Computed values

Calculations on triclinic C28H28MnN6O12 in P-1 with r²SCAN+rVV10 yield a site moments (Mn) of 4.20 μB.